Calculated properties

gaseous SnCl3(O2CH) (name: trichloro(formato)tin) was studied in CCSD(T)//ωB97X-D3(BJ) (remark: not checked against measurements), where its vertical ionization energy equals 11.76 eV, its adiabatic ionization energy (the cation is rearranged) equals 10.71 eV, its vertical electron affinity equals 0.93 eV, its adiabatic electron affinity equals 2.30 eV and its anion vertical detachment energy equals 3.75 eV.
Within HSE06 on r2SCAN geometries, an H atom (of a hydroxyl; nearest O at 0.978 and 1.97 Å; its O has Zn at 2.13 Å (which has 5 O), In at 2.17 Å (6 O), In at 2.27 Å (6 O)) at interstitial H (charge +1; as a hydroxyl; nearest metals Zn at 2.4 Å, In at 2.5 Å, Zn at 2.5 Å, In at 2.9 Å and Zn at 3.1 Å) in a-InZnO (In:Zn = 2:1) (remark: such values missed their lab check, which had only other elements; a learned potential made the glass) is found to have a quadrupole coupling C_Q of ²H of 0.261 MHz and a field-gradient asymmetry η of 0.04.
Within r2SCAN meta-GGA, a Ga atom (neighbours O at 1.84, 1.89 and 1.91 Å; H at 1.52 Å; nearest metal Ga at 2.68 Å; 1.52 Å from the defect) at an O vacancy holding one H (charge -1; as H on metal; the missing O was bonded to 2 In and 2 Ga; nearest metals In at 1.8 Å, Ga at 2.0 Å, In at 2.1 Å, Ga at 2.5 Å and Ga at 3.7 Å) in a-InGaO (In:Ga = 1:2) (remark: not checked against measurements; a learned potential made the glass; metals trap two of the electrons, and in HSE06 such forms are almost never as stable as charge +1; without the cell's charged background, about 0.2 eV higher per unit of positive charge; with the core hole its sign may differ) is found to have an initial-state Ga 1s binding-energy shift (relative to its element's mean in the defect-free film) of 0.05 eV and an initial-state Ga 1s binding-energy shift (relative to the same atom without the defect) of -0.21 eV.
Within r2SCAN on r2SCAN+rVV10 geometries, a Si atom (bonded to 4 Br) of intact adsorbed SiBr4 on bare Rh(111) (coverage 1.01 per nm²) (remark: at best metastable, as a reacted form is lower) is found to have a Bader charge of Si (ground state) of 2.41 e, a Bader charge of Si (with the core hole, counting its charge) of 1.01 e and an adsorbate's gain of Bader electrons with the core hole (which overstates the charge transfer) of 1.11.
Within B2GP-PLYP-D3(BJ)//ωB97X-D3(BJ), gaseous MoCl3(NCMe)2 (name: bis(acetonitrile)trichloromolybdenum) (remark: not checked against measurements; a ground state's spin is unsure) is found to have an anion vertical detachment energy (the anion is in loosely held pieces) of 3.02 eV.
Within DFT (PBEsol), polar orthorhombic (Pca21) ZrO2 with Ca on 6.25% of the cation sites and Mo on 6.25% of the cation sites (stress-free, one quasi-random Zr28Ca2Mo2O64 cell) (remark: not checked against measurements) is found to have a mean optical permittivity of 5.69.
Within r2SCAN meta-GGA, TaSi₂ (P6₂22, hexagonal) (C40, tension ∥ [0001], all other σij = 0) (remark: not checked against measurements; in r2SCAN an instability sets in before the peak) is found to have an engineering tensile strain at the peak stress of 20 %.
WC (P6̄m2, hexagonal) (WC-type crystal, [101̄1] tensile test, cell otherwise free to relax) was studied in RPBE (remark: the same calculation in r2SCAN missed its lab check), where its ideal tensile strength (first peak of the true stress) equals 43.8 GPa.
Within HISS, Be substituting for Al adjacent to the N vacancy in w-AlN (total magnetic moment 0 μB for q = 0 and 1 μB for q = -1) (remark: from an extrapolated curve; such barriers missed their lab check, and real ones can be far lower) is found to have a classical capture barrier from the configuration-coordinate curves (electron capture at charge 0) of 0.00 eV.
K diffusion via vacancies in Al₃Sc (Pm3̄m, cubic) (substitutional on the Al site, paired with an Al vacancy, chemical potentials limited by the elemental phases or spontaneous vacancy formation, competing compounds neglected) was studied in PBEsol on r2SCAN geometries (remark: the same calculation in r2SCAN missed its lab check; diffusion in real samples may be far faster), where its activation energy of diffusion with equilibrium vacancies (Al-rich) equals 2.37 eV and its activation energy of diffusion with equilibrium vacancies (Sc-rich) equals 1.74 eV.
Within HSE06 on r2SCAN geometries, an O atom (bonded to 3 Ga; 2.17 Å from the defect) at interstitial H (charge -1; as a hydroxyl; nearest metals Zn at 2.6 Å, Zn at 2.7 Å, Ga at 2.7 Å, In at 2.8 Å and Ga at 2.9 Å) in amorphous oxide with a metal composition of In:Ga:Zn = 1:3:2 (remark: such values missed their lab check; a learned potential made the glass; metals trap two of the electrons, and in HSE06 such forms are almost never as stable as charge +1) is found to have a quadrupole coupling C_Q of ¹⁷O of 6.05 MHz.
Within r2SCAN+rVV10, a shorted capacitor of wurtzite Al0.67Sc0.33N (0001) between W(110) electrodes (8 cation planes thick, ordered alloy with zigzag chains of the rarer cation, bcc W strained to fit the film, abrupt single-domain model, polarized from bottom to top, with one N moved from the film's outermost layer into the electrode at the bottom interface, one per 83 Å², neutral cell, planes counted from the interface that the polarization points away from) (remark: not checked against measurements) is found to have an out-of-plane polar cation-anion offset in cation plane 1 of 0.48 Å, an out-of-plane polar cation-anion offset in cation plane 2 of 0.51 Å, an out-of-plane polar cation-anion offset in cation plane 3 of 0.51 Å, an out-of-plane polar cation-anion offset in cation plane 4 of 0.52 Å, an out-of-plane polar cation-anion offset in cation plane 5 of 0.52 Å and an out-of-plane polar cation-anion offset in cation plane 6 of 0.52 Å.
Within r2SCAN meta-GGA, an O atom (bonded to 2 Ga and 1 Zn at 1.82 to 2.12 Å) in a-GaZnO (Ga:Zn = 2:1) (pristine, quenched model 5) (remark: such values missed their lab check; a learned potential made the glass; the sign means little, as η is near 1) is found to have a quadrupole coupling C_Q of ¹⁷O of 4.71 MHz and a field-gradient asymmetry η of 0.98.
A hydroxyl's H at interstitial H (charge +1) in amorphous InGaZnO4 of low density (5.24 g/cm³) was studied in LAK on r2SCAN geometries (remark: such values missed their lab check, which had only other elements; a learned potential made the glass; some sites aren't minima in HSE06; some sites include a lasting rearrangement of the glass), where its size of the quadrupole coupling C_Q of ²H (mean over 36 sites) equals 0.265 MHz, its size of the quadrupole coupling C_Q of ²H (lowest of 36 sites) equals 0.181 MHz, its size of the quadrupole coupling C_Q of ²H (highest of 36 sites) equals 0.304 MHz and its scatter (1σ) of the size of the quadrupole coupling C_Q of ²H (over 36 sites) equals 0.033 MHz.
Within RPBE//rev-vdW-DF2, the reaction Ti(N(CH3)2)2Cl2* + SiI3* → Ti(N(CH3)2)2Cl* + SiClI3* on Si/Ti-terminated C54-TiSi2(131) (axes a < b < c) (remark: close to its periodic image, so may depend on the cell's size; the barrier may be far too high, as the top wasn't joined to the reactant; no saddle, as the path falls straight to the products; a reactant or product has no intact minimum) is found to have an energy of the proposed path's top above the separately adsorbed reactants of 1.43 eV.
Within r2SCAN meta-GGA, an In atom (bonded to 5 O; 2.69 Å from the defect) (the lower in coupling of 2 such) at interstitial H (charge +1; as a hydroxyl; nearest metals Zn at 2.4 Å, Zn at 2.5 Å, In at 2.6 Å, In at 2.7 Å and In at 2.7 Å) in amorphous In-Zn oxide (In:Zn = 1:3) (remark: such values missed their lab check, which had only other elements; a learned potential made the glass; the sign means little, as η is near 1) is found to have a quadrupole coupling C_Q of ¹¹⁵In of -180 MHz and a field-gradient asymmetry η of 0.96.